formula	space group	system	method	remark	result
Y3IrRhPtZn3	P3	-	MS1	-	density of states within about 0.4 eV of the Fermi energy 0.539 states/eV per atom
La4PdAg3	P4/mmm	Au substituting for Ag (14-fold site), 1 in 12	DFT-PBEsol	-	density of states within about 0.4 eV of the Fermi energy 0.999 states/eV per atom
TaCuZn2	P4mm	Hg substituting for Zn (next to 4 Ta and 8 Zn), 1 in 16	r²SCAN+SOC	-	density of states within about 0.4 eV of the Fermi energy 0.387 states/eV per atom
MgCo	Fd-3m, #227	neutral Mg vacancy (V_{Mg}), 24-atom supercell	DFT (LDA)	doubtful: the cells may differ in a second way, such as a distortion that only some of them made, so their differences needn't come from the stated change	density of states within about 0.4 eV of the Fermi energy 1.114 states/eV per atom; spin polarization P close to the Fermi level -43.47 %
WCr	Pm-3m, #221	-	DFT-HSE06	-	density of states within about 0.4 eV of the Fermi energy 0.312 states/eV per atom
InNiSn	F-43m	neutral Sn-on-In antisite, 24-atom cell	rMS-RPBEl	-	density of states within about 0.4 eV of the Fermi energy 0.374 states/eV per atom
V5Al4	I4/mmm, #139	Ti-on-vanadium substitution (Ti_{V}) (next to 6 Al and 6 V), 1-in-15 replacement	r²SCAN+SOC	-	density of states within about 0.4 eV of the Fermi energy 0.635 states/eV per atom
HfCoSi	Pnma, #62	Pd-on-Co substitution (Pd_{Co}), 1-in-8 replacement	BEEF-vdW	-	density of states within about 0.4 eV of the Fermi energy 0.716 states/eV per atom
Sc6O5	C2/m, #12	neutral O vacancy (V_{O}) (site 3 of 3), 33-atom supercell	DFT-PBEsol	-	density of states within about 0.4 eV of the Fermi energy 0.470 states/eV per atom
PoSe	P4/mmm	-	WC	-	density of states within about 0.4 eV of the Fermi energy 0.692 states/eV per atom
La11ZrZn12Sn12	P-31m	-	r²SCAN+SOC	-	density of states within about 0.4 eV of the Fermi energy 0.312 states/eV per atom
Ti3Rh2In3	P-62m, #189	neutral Ti antisite on the In site (Ti_{In}), 24-atom supercell	optPBE-vdW	-	density of states within about 0.4 eV of the Fermi energy 0.874 states/eV per atom
ZrTi2TaGe2	P4mm, #99	Hf-on-Ti substitution (Hf_{Ti}), 1-in-8 replacement	DFT-PBEsol	-	density of states within about 0.4 eV of the Fermi energy 0.674 states/eV per atom
LaNiSb2	P4/nmm	-	DFT-HSE06	-	density of states within about 0.4 eV of the Fermi energy 0.425 states/eV per atom
ZrTi2N4	Cmcm	Ta substituting for Ti, 1 in 12	optB88-vdW	-	density of states within about 0.4 eV of the Fermi energy 0.082 states/eV per atom
Hf6CN2	P-31m, #162	-	MVS	-	density of states within about 0.4 eV of the Fermi energy 0.592 states/eV per atom
MgZrRh	Pnma	Ir substituting for Rh, 1 in 8	r²SCAN+rVV10	-	density of states within about 0.4 eV of the Fermi energy 0.565 states/eV per atom
LuMn6Sn6	P6/mmm	Pb substituting for Sn (site 2 of 3), 1 in 18	DFT-r2SCAN	-	density of states within about 0.4 eV of the Fermi energy 0.648 states/eV per atom; spin polarization P close to the Fermi level -42.97 %; total spin moment per cell 62.71 μB; largest local spin magnetic moment μ_spin 3.821 μB
CoCuAl2	Fm-3m, #225	-	DFT-r2SCAN	-	density of states within about 0.4 eV of the Fermi energy 0.515 states/eV per atom
YNiGe	Pnma, #62	-	DFT-PBEsol	-	density of states within about 0.4 eV of the Fermi energy 0.574 states/eV per atom
WCrFeAl	F-43m, #216	-	r²SCAN+rVV10	-	density of states within about 0.4 eV of the Fermi energy 0.679 states/eV per atom; spin polarization P close to the Fermi level -87.69 %; largest local spin magnetic moment μ_spin 0.965 μB
Ta4MoRuC2N4	Cm, #8	-	EV93	-	density of states within about 0.4 eV of the Fermi energy 0.426 states/eV per atom
ScAl2	Cmmm, #65	-	DFT-PBEsol	-	density of states within about 0.4 eV of the Fermi energy 0.398 states/eV per atom
CaZn2AlSi	I-4m2, #119	-	DFT (LDA)	-	density of states within about 0.4 eV of the Fermi energy 0.232 states/eV per atom